DFT results

When HCOOH* → HCOO* + H* on Mo(110) precovered with 10.7 O/nm² (1.12 nm² cell) is calculated with RPBE//rev-vdW-DF2 (remark: the layer rearranges into a lower form than its reference; the layer has a lower arrangement that the search missed; counts from the reactant's rearranged layer; the top may be too high, as its layer is in a higher form than the reactant's), the reaction barrier measured from the adsorbed reactant is 1.04 eV and the reverse activation barrier from the separately adsorbed products is 2.03 eV.
When the reaction Ru(CH3C(CH2)C(CH2)CH2)* → Ru* + CH3C(CH2)C(CH2)CH2* on Ru(10-15) is calculated with rev-vdW-DF2 (remark: this method missed its lab check; the saddle has no imaginary mode on a rigid slab; the barrier may be far too high, as the path may not begin at the reactant's lowest pose), the reaction barrier measured from the adsorbed reactant is 0.78 eV.